{"formula": "Tb3Si2O6Cl5", "sg": "C2/m", "xc": "DFT-r2SCAN", "rigidity modulus [GPa]": 30.1, "Young modulus [GPa]": 77.2, "ν": 0.28, "mass density [g cm⁻³]": 4.27, "K [GPa]": 57.0, "A^U": 1.4}
{"formula": "Ag₂CrF₆", "sg": "P-1", "xc": "r²SCAN+U", "average net Bader charge per Ag atom [e]": 0.90, "average net Bader charge per Cr atom [e]": 2.26, "average net Bader charge per F atom [e]": -0.68}